DFT results

Within r2SCAN + spin-orbit coupling, electrons in the conduction band of Ca2MgTeO6 [P2_1/c] is found to have a Seebeck coefficient at 300 K (doping 1e+18 per cm³) of -423 μV/K, a Seebeck coefficient at 300 K (doping 1e+19 per cm³) of -231 μV/K and a Seebeck coefficient at 300 K (doping 1e+20 per cm³) of -80 μV/K.
Within HSE06 + spin-orbit coupling, electrons in SrGeSe2 [Pmc21] is found to have a Seebeck coefficient at 300 K (doping 1e+18 per cm³) of -362 μV/K, a Seebeck coefficient at 300 K (doping 1e+19 per cm³) of -175 μV/K and a Seebeck coefficient at 300 K (doping 1e+20 per cm³) of -50 μV/K.
Within hybrid DFT (HSE06), valence-band holes in PrOI [P4/nmm] is found to have a Seebeck coefficient at 300 K (doping 1e+18 per cm³) of 639 μV/K, a Seebeck coefficient at 300 K (doping 1e+19 per cm³) of 441 μV/K, a Seebeck coefficient at 300 K (doping 1e+20 per cm³) of 246 μV/K and a Seebeck coefficient at 300 K (doping 1e+21 per cm³) of 91 μV/K.
Within r2SCAN + spin-orbit coupling, valence-band holes in double perovskite Cs2NaYCl6 is found to have a Seebeck coefficient at 300 K (doping 1e+18 per cm³) of 736 μV/K, a Seebeck coefficient at 300 K (doping 1e+19 per cm³) of 538 μV/K, a Seebeck coefficient at 300 K (doping 1e+20 per cm³) of 341 μV/K and a Seebeck coefficient at 300 K (doping 1e+21 per cm³) of 149 μV/K.
Valence-band holes in cubic Na3Bi was studied in HSE06 + spin-orbit coupling, where its Seebeck coefficient at 300 K (doping 1e+18 per cm³) equals -48 μV/K, its Seebeck coefficient at 300 K (doping 1e+19 per cm³) equals 123 μV/K, its Seebeck coefficient at 300 K (doping 1e+20 per cm³) equals 127 μV/K and its Seebeck coefficient at 300 K (doping 1e+21 per cm³) equals 43 μV/K.
Valence-band holes in Cs2LiVO4 [Cmc2_1] was studied in r2SCAN + spin-orbit coupling (remark: The holes are so heavy that they may hop rather than move in bands, which the calculation assumes), where its Seebeck coefficient at 300 K (doping 1e+18 per cm³) equals 772 μV/K, its Seebeck coefficient at 300 K (doping 1e+19 per cm³) equals 573 μV/K, its Seebeck coefficient at 300 K (doping 1e+20 per cm³) equals 375 μV/K and its Seebeck coefficient at 300 K (doping 1e+21 per cm³) equals 177 μV/K.
Electrons in the conduction band of BaRh2Si9 [C2/c] was studied in r2SCAN + spin-orbit coupling (remark: The undoped crystal's own electrons and holes change the coefficient by 10 μV/K or more up to 10¹⁹ per cm³ at 300 K, up to 10²⁰ at 600 K and up to 10²⁰ at 900 K, and the second set's often at heavier doping and lower temperature too. Those values, of which some even have their sign reversed, hang on the gap, and on giving electrons and holes the same relaxation time. HSE06 gives these bands a gap of 0.33 eV), where its Seebeck coefficient at 300 K (doping 1e+18 per cm³) equals 54 μV/K, its Seebeck coefficient at 300 K (doping 1e+19 per cm³) equals -247 μV/K, its Seebeck coefficient at 300 K (doping 1e+20 per cm³) equals -133 μV/K and its Seebeck coefficient at 300 K (doping 1e+21 per cm³) equals -21 μV/K.
Valence-band holes in Na3SmBr6 [R-3] was studied in r2SCAN + spin-orbit coupling, where its Seebeck coefficient at 300 K (doping 1e+18 per cm³) equals 665 μV/K, its Seebeck coefficient at 300 K (doping 1e+19 per cm³) equals 467 μV/K, its Seebeck coefficient at 300 K (doping 1e+20 per cm³) equals 273 μV/K and its Seebeck coefficient at 300 K (doping 1e+21 per cm³) equals 97 μV/K.
Within r2SCAN + spin-orbit coupling, valence-band holes in La3SbN2 [Pmmn] (remark: The undoped crystal's own electrons and holes change the coefficient by 10 μV/K or more up to 10¹⁸ per cm³ at 300 K, up to 10¹⁹ at 600 K and up to 10²⁰ at 900 K, and the second set's often at heavier doping and lower temperature too. Those values hang on the gap, and on giving electrons and holes the same relaxation time. r2SCAN usually makes a gap too narrow. HSE06 gives these bands a gap of 0.25 eV) is found to have a Seebeck coefficient at 300 K (doping 1e+18 per cm³) of 246 μV/K, a Seebeck coefficient at 300 K (doping 1e+19 per cm³) of 247 μV/K and a Seebeck coefficient at 300 K (doping 1e+20 per cm³) of 90 μV/K.
Electrons in the conduction band of Ta2FePtSn2 [I-42d] was studied in r2SCAN + spin-orbit coupling (remark: The undoped crystal's own electrons and holes change the coefficient by 10 μV/K or more up to 10¹⁸ per cm³ at 900 K, and the second set's often at heavier doping and lower temperature too. Those values hang on the gap, and on giving electrons and holes the same relaxation time. HSE06 gives these bands a gap of 1.33 eV), where its Seebeck coefficient at 300 K (doping 1e+18 per cm³) equals -477 μV/K, its Seebeck coefficient at 300 K (doping 1e+19 per cm³) equals -282 μV/K, its Seebeck coefficient at 300 K (doping 1e+20 per cm³) equals -113 μV/K and its Seebeck coefficient at 300 K (doping 1e+21 per cm³) equals -33 μV/K.
Within r2SCAN + spin-orbit coupling, holes in HgCdOSe [Pca21] (remark: The undoped crystal's own electrons and holes change the coefficient by 10 μV/K or more up to 10²⁰ per cm³ at 300 K, up to 10²¹ at 600 K and up to 10²¹ at 900 K, and the second set's often at heavier doping and lower temperature too. Those values, of which some even have their sign reversed, hang on the overlap, and on giving electrons and holes the same relaxation time. r2SCAN can close a real gap. HSE06 gives these bands a gap of 0.16 eV) is found to have a Seebeck coefficient at 300 K (doping 1e+18 per cm³) of -36 μV/K, a Seebeck coefficient at 300 K (doping 1e+19 per cm³) of -20 μV/K, a Seebeck coefficient at 300 K (doping 1e+20 per cm³) of 96 μV/K and a Seebeck coefficient at 300 K (doping 1e+21 per cm³) of 90 μV/K.
Electrons in the conduction band of Ca3V2O8 [R-3m] was studied in HSE06 + spin-orbit coupling, where its Seebeck coefficient at 300 K (doping 1e+18 per cm³) equals -684 μV/K, its Seebeck coefficient at 300 K (doping 1e+19 per cm³) equals -485 μV/K, its Seebeck coefficient at 300 K (doping 1e+20 per cm³) equals -290 μV/K and its Seebeck coefficient at 300 K (doping 1e+21 per cm³) equals -114 μV/K.
Valence-band holes in Ca3BiSb [Pmmn] was studied in HSE06 + spin-orbit coupling, where its Seebeck coefficient at 300 K (doping 1e+18 per cm³) equals 368 μV/K, its Seebeck coefficient at 300 K (doping 1e+19 per cm³) equals 184 μV/K, its Seebeck coefficient at 300 K (doping 1e+20 per cm³) equals 66 μV/K and its Seebeck coefficient at 300 K (doping 1e+21 per cm³) equals 11 μV/K.
Within r2SCAN + spin-orbit coupling, electrons in the conduction band of CdO [R3m] (remark: The undoped crystal's own electrons and holes change the coefficient by 10 μV/K or more up to 10¹⁸ per cm³ at 300 K, up to 10¹⁸ at 600 K and up to 10¹⁹ at 900 K, and the second set's often at heavier doping and lower temperature too. Those values hang on the gap, and on giving electrons and holes the same relaxation time. r2SCAN usually makes a gap too narrow. HSE06 gives these bands a gap of 1.05 eV) is found to have a Seebeck coefficient at 300 K (doping 1e+18 per cm³) of -134 μV/K and a Seebeck coefficient at 300 K (doping 1e+19 per cm³) of -58 μV/K.
Valence-band holes in HfMo2O8 [P-3m1] was studied in HSE06 + spin-orbit coupling, where its Seebeck coefficient at 300 K (doping 1e+18 per cm³) equals 771 μV/K, its Seebeck coefficient at 300 K (doping 1e+19 per cm³) equals 573 μV/K, its Seebeck coefficient at 300 K (doping 1e+20 per cm³) equals 375 μV/K and its Seebeck coefficient at 300 K (doping 1e+21 per cm³) equals 184 μV/K.
Valence-band holes in rocksalt SnS [Fm-3m] was studied in HSE06 + spin-orbit coupling, where its Seebeck coefficient at 300 K (doping 1e+18 per cm³) equals 72 μV/K, its Seebeck coefficient at 300 K (doping 1e+19 per cm³) equals 217 μV/K, its Seebeck coefficient at 300 K (doping 1e+20 per cm³) equals 64 μV/K and its Seebeck coefficient at 300 K (doping 1e+21 per cm³) equals 28 μV/K.
Valence-band holes in Bi2S3 [R-3c] was studied in r2SCAN + spin-orbit coupling (remark: The undoped crystal's own electrons and holes change the coefficient by 10 μV/K or more up to 10¹⁸ per cm³ at 600 K and up to 10¹⁹ at 900 K, and the second set's often at heavier doping and lower temperature too. Those values hang on the gap, and on giving electrons and holes the same relaxation time. r2SCAN usually makes a gap too narrow. HSE06 gives these bands a gap of 0.86 eV), where its Seebeck coefficient at 300 K (doping 1e+18 per cm³) equals 419 μV/K, its Seebeck coefficient at 300 K (doping 1e+19 per cm³) equals 227 μV/K, its Seebeck coefficient at 300 K (doping 1e+20 per cm³) equals 68 μV/K and its Seebeck coefficient at 300 K (doping 1e+21 per cm³) equals 23 μV/K.
Within r2SCAN + spin-orbit coupling, electrons in the conduction band of ullmannite-type BiIrS (remark: The undoped crystal's own electrons and holes change the coefficient by 10 μV/K or more up to 10¹⁸ per cm³ at 600 K and up to 10¹⁹ at 900 K, and the second set's often at heavier doping and lower temperature too. Those values hang on the gap, and on giving electrons and holes the same relaxation time. r2SCAN usually makes a gap too narrow. HSE06 gives these bands a gap of 1.20 eV) is found to have a Seebeck coefficient at 300 K (doping 1e+18 per cm³) of -548 μV/K, a Seebeck coefficient at 300 K (doping 1e+19 per cm³) of -352 μV/K, a Seebeck coefficient at 300 K (doping 1e+20 per cm³) of -175 μV/K and a Seebeck coefficient at 300 K (doping 1e+21 per cm³) of -80 μV/K.
Within HSE06 + spin-orbit coupling, electrons in the conduction band of ordered Mg0.25Hg0.25Zn0.5S [I-42m] is found to have a Seebeck coefficient at 300 K (doping 1e+18 per cm³) of -297 μV/K, a Seebeck coefficient at 300 K (doping 1e+19 per cm³) of -123 μV/K and a Seebeck coefficient at 300 K (doping 1e+20 per cm³) of -33 μV/K.
Electrons in the conduction band of Pb5I2F8 [R3m] was studied in r2SCAN + spin-orbit coupling, where its Seebeck coefficient at 300 K (doping 1e+18 per cm³) equals -628 μV/K, its Seebeck coefficient at 300 K (doping 1e+19 per cm³) equals -430 μV/K, its Seebeck coefficient at 300 K (doping 1e+20 per cm³) equals -232 μV/K and its Seebeck coefficient at 300 K (doping 1e+21 per cm³) equals -43 μV/K.
Within HSE06 + spin-orbit coupling, valence-band holes in Cd2SnO4 [Pbam] is found to have a Seebeck coefficient at 300 K (doping 1e+18 per cm³) of 729 μV/K, a Seebeck coefficient at 300 K (doping 1e+19 per cm³) of 531 μV/K, a Seebeck coefficient at 300 K (doping 1e+20 per cm³) of 335 μV/K and a Seebeck coefficient at 300 K (doping 1e+21 per cm³) of 150 μV/K.
Within r2SCAN + spin-orbit coupling, electrons in the conduction band of Pd3Pb2S2 [R-3m] (remark: The undoped crystal's own electrons and holes change the coefficient by 10 μV/K or more up to 10²⁰ per cm³ at 300 K, up to 10²¹ at 600 K and up to 10²¹ at 900 K, and the second set's often at heavier doping and lower temperature too. Those values hang on the overlap, and on giving electrons and holes the same relaxation time. r2SCAN can close a real gap) is found to have a Seebeck coefficient at 300 K (doping 1e+18 per cm³) of -19 μV/K, a Seebeck coefficient at 300 K (doping 1e+19 per cm³) of -20 μV/K, a Seebeck coefficient at 300 K (doping 1e+20 per cm³) of -24 μV/K and a Seebeck coefficient at 300 K (doping 1e+21 per cm³) of -42 μV/K.
Valence-band holes in Mo3Te2S4 [P3m1] was studied in r2SCAN + spin-orbit coupling (remark: The undoped crystal's own electrons and holes change the coefficient by 10 μV/K or more up to 10²⁰ per cm³ at 300 K, up to 10²¹ at 600 K and up to 10²¹ at 900 K, and the second set's often at heavier doping and lower temperature too. Those values, of which some even have their sign reversed, hang on the overlap, and on giving electrons and holes the same relaxation time. r2SCAN can close a real gap. HSE06 gives these bands no gap), where its Seebeck coefficient at 300 K (doping 1e+18 per cm³) equals 11 μV/K, its Seebeck coefficient at 300 K (doping 1e+19 per cm³) equals 12 μV/K, its Seebeck coefficient at 300 K (doping 1e+20 per cm³) equals 22 μV/K and its Seebeck coefficient at 300 K (doping 1e+21 per cm³) equals 20 μV/K.
Within r2SCAN + spin-orbit coupling, electrons in the conduction band of BrCl [Cmcm] is found to have a Seebeck coefficient at 300 K (doping 1e+18 per cm³) of -671 μV/K, a Seebeck coefficient at 300 K (doping 1e+19 per cm³) of -474 μV/K, a Seebeck coefficient at 300 K (doping 1e+20 per cm³) of -285 μV/K and a Seebeck coefficient at 300 K (doping 1e+21 per cm³) of -142 μV/K.